Computed values

At the PBEsol (partly with r2SCAN force constants) + T-matrix and Boltzmann transport level, Ce on Ga's site in β-Ga2O3 in C2/m (octahedral Ga site, charge +1, no free-carrier scattering, 1e20 defects/cm³, axes b < c < a) (remark: the same calculation in r2SCAN missed its lab check on dopants that give free carriers; the defect's scattering is probably a little low) shows an a-axis phonon thermal conductivity at room temperature of 9.10 W/(m·K), a κL along b at room temperature of 15.3 W/(m·K) and a lattice contribution to the thermal conductivity normal to both the a and b axes at room temperature of 11.6 W/(m·K).
According to ωB97M-V/C-PCM//B3LYP-D4, the aqueous cleavage of the Si-O bond of Si(OH)3-OC2H5 (a cluster model of deposited SiO2) by water (3 further explicit waters, in pure water, associative path) (remark: this method missed its lab check) has a relative Gibbs energy of the pre-reactive complex (25 °C, separated reactants as zero) of 9.6 kJ mol⁻¹, an activation free energy from the separated reactants to the first transition state (Si–O bond formation) at 25 °C of 64.5 kJ mol⁻¹, a Gibbs free energy of the first intermediate (adduct) relative to the separated reactants at 25 °C of 61.8 kJ mol⁻¹, a ΔG of the second intermediate vs. separated reactants (adduct, 25 °C) of 102.5 kJ mol⁻¹, a ΔG(INT3, adduct) vs. separated reactants at 25 °C of 58.9 kJ mol⁻¹ and a ΔG(separated reactants → product complex) at 25 °C of 9.6 kJ mol⁻¹.
According to HSE06-D3(BJ)//r2SCAN+rVV10, the reaction Ni(NMe2)* + F* → Ni vacancy + NiF(NMe2)(g) at a top Ni atom (originally bonded to 5 F) on NiF2 (110) surface (1.20 nm² cell) (remark: not checked against measurements) has an etch product desorption energy of 3.91 eV.
At the HISS level, the (Sn_Hf–H_i) defect complex in monoclinic hafnium oxide (net spin 0 μB at charge -1 and 1 μB at charge -2, in a metastable form at charge -2) (remark: one charge is never the lowest (negative U); the pair isn't bound at some charges; such barriers missed their lab check, and real ones can be far lower) shows a classical e⁻ capture barrier (CCD curve crossing, q_initial = -1) of 0.11 eV.
According to DD-r2SCAN, Ge on Cd's site in zinc-blende CdTe in F-43m (net spin 0 μB at charge +2 and 1 μB at charge +1) has a (+2/+1) thermodynamic transition level above the valence band edge of 0.59 eV and a (+2/+1) thermodynamic transition level below the conduction band edge of 1.21 eV.
According to transition-state theory with Eckart tunneling on PW6B95-D3(BJ)//ωB97X-D3(BJ) (ωB97X-V for some structures), the gas-phase protolysis RuOF4 + HCOOH → RuO(HCOO)F3 + HF (remark: the same calculation in ωB97M-V missed its lab check on rates; overstated, as the saddle lies below the reactants) has a base-10 logarithm of the limiting high-pressure rate constant k∞ in cm³ molecule⁻¹ s⁻¹ at 100 °C of -12.0, a base-10 logarithm of the limiting high-pressure rate constant k∞ in cm³ molecule⁻¹ s⁻¹ at 200 °C of -12.4, a base-10 logarithm of the limiting high-pressure rate constant k∞ in cm³ molecule⁻¹ s⁻¹ at 300 °C of -12.7 and a base-10 logarithm of the limiting high-pressure rate constant k∞ in cm³ molecule⁻¹ s⁻¹ at 400 °C of -12.9.
At the r2SCAN+rVV10 level, an N atom (bonded to O and Si of the surface; accepting an H bond from O) of adsorbed atomic N on am-SiO2 with a surface OH concentration of 4.1 per nm² (coverage 0.69 per nm²) (remark: one small patch, and a learned potential made the glass; the surface is metastable, as it has a lower form; a bond of the surface opens) shows a N(adsorbate)-O(surface) bond distance of 1.37 Å, a N(adsorbate)-Si(surface) bond distance of 1.76 Å, a H···acceptor distance of the hydrogen bond accepted from O of 1.78 Å and a height h above the top non-H atom of the adsorbate-free slab of -1.1 Å.
At the HSE06 level, the (Y_Al–Zr_Al) defect complex in wurtzite aluminum nitride in P6_3mc, No. 186 (charge 0, spin 1/2, about Cs symmetry, nucleus: Al with 4 N at 1.86 to 1.90 Å, 3.21 Å from the atom with the most spin, mean of 2 alike) (remark: the isotropic part lacks core polarization) shows a ²⁷Al isotropic hyperfine coupling constant of 15.6 MHz and an axial part b of the aluminum-27 hyperfine interaction (A∥ = A_iso + 2b) of 1.20 MHz.
According to LAK on r2SCAN geometries, a Ga atom (bonded to 4 O; 2.72 Å from the defect) at an O vacancy holding one H (charge -1; as H on metal; the missing O was bonded to 2 Ga and 2 Zn; nearest metals Zn at 1.8 Å, Zn at 2.2 Å, Ga at 2.7 Å, Ga at 3.1 Å and Ga at 3.4 Å) in amorphous multicomponent oxide with In, Ga and Zn cations in a mole ratio of 1:3:6 (remark: such values missed their lab check; a learned potential made the glass; it may ionize in a larger cell; metals trap two of the electrons, and in HSE06 such forms are almost never as stable as charge +1) has a ⁷¹Ga quadrupolar coupling constant C_Q of -31.8 MHz.
At the PBE0-D3(BJ)//ωB97X-D3(BJ) level, the gas-phase ligand exchange Co(CH2CHCH2)(CO)3 + Al(C2H5)3 → Co(C2H5)(CO)3 + Al(CH2CHCH2)(C2H5)2 (remark: not checked against measurements; a lower saddle may exist) shows an enthalpy of the singlet transition state for step 1 of 2 relative to the separated reactants at 298 K of 52.5 kJ mol⁻¹.
At the r2SCAN+rVV10 level, a substrate-free ZrO2 film 6 cation layers thick, cut parallel to the (101) plane of the tetragonal P42/nmc crystal (indexed on a 3.6 × 3.6 × 5.2 Å cell, with 2 H2O taken up on each face, doped with 2 Y for Zr and 1 O vacancy per 45 Å² cell, dopants in the middle layers) (remark: not checked against measurements; sensitive to the arrangement of H; the k-mesh can miss a band edge) shows an IP (surface with the higher vacuum level) of 6.88 eV, a depth of the valence band maximum below the lower of the two surface vacuum levels of 6.50 eV, an EEA on the high-vacuum-level side of the film of 2.64 eV, an electron affinity (E_vac − EC), lower-E_vac surface of 2.26 eV and a computed bandgap energy (counting any surface states) of 4.24 eV.
According to LAK ΔSCF on r2SCAN geometries, a Hf atom (bonded to 4 O at 1.96 to 2.47 Å, 1 Cl at 2.95 Å, 1 Al at 2.99 Å and 1 Ti at 3.24 Å; bonded to the added Cl; 2.6 Å into the monoclinic HfO2(001) from the electrode's outer plane) at Cl on O's site (2.2 Å into the monoclinic HfO2(001) from the electrode's outer plane) in a stack of Ti3AlC(001)/monoclinic HfO2(001)/Ti3AlC(001) (remark: atoms' shifts narrowly missed their lab check; one small model of the interface; the stack's own moments are left out; without the defect, a final state screened by an electron from the metal, up to 1 eV under the poorly screened one; a final state screened by an electron from the metal, up to 1 eV under the poorly screened one; the frozen core made Hf's shifts 21% too large in test molecules) has a ΔEB(Hf 4f) relative to the same atom in the defect-free system of -0.16 eV.
At the HSE06 level, Ga-Gd co-doped wurtzite AlN with 4.17% Ga and 4.17% Gd on the cation sites (stress-free, one quasi-random Al44Ga2Gd2N48 cell) shows a static dielectric constant perpendicular to c at fixed strain of 8.18 and a κ33 (static, fixed strain) of 9.67.
According to r2SCAN+rVV10, the band of the antisymmetric C-H stretch of CH3 bonded to N (the higher in wavenumber of 2 such; 3 modes per cell) at the reacting site after the step C-H* + Hf(NMe2)4 → C-Hf(NMe2)3* + HNMe2 on diamond(111), with one H on each top C atom (0.9 nm² cell) (remark: the product may have lower forms) has an avg. bond length (stretching bonds) of 1.095 Å and an axial component of the bond's Cartesian interatomic force constant of 28.9 eV/Å².
At the r2SCAN ΔSCF level, B on Si's site next to Si on Hf's site in HfSiO4 in I41/amd (charge -1, atom: B with 4 O at 1.45 to 1.57 Å, part of the defect) (remark: such values missed their lab check, which had only other elements) shows a B 1s core-level binding energy shift relative to substitutional B on the Si site in charge state -1 of 0.38 eV, an initial-state contribution to the B 1s core-level shift relative to substitutional B on the Si site in charge state -1 of 0.32 eV and a final-state screening term in ΔEB(B 1s) relative to B_Si(q = -1) of 0.06 eV.
According to HSE06-D3(BJ)//r2SCAN+rVV10 with a ωB97M-V cluster correction, the etch step (*Ge)(*GeH)2Ge(OH) + H2O(g) + NH3(g) → (*Ge)(*GeH)Ge(OH)2 + *GeH2 + NH3(g) (H2O breaking the Ge-Ge chain bond, with NH3 as the proton's relay) on H-Ge(110) surface with each top Ge atom singly terminated (1.36 nm² cell) (remark: not checked against measurements) has a ΔE_ads of the co-adsorbed reactant pair (negative if favorable) of -0.77 eV, an E_rxn (non-interacting products minus non-interacting reactants) of 0.93 eV, a ΔE_rxn from isolated reactants to adsorbed products (before desorption) of 0.72 eV and an E_des of the gaseous product of 0.21 eV.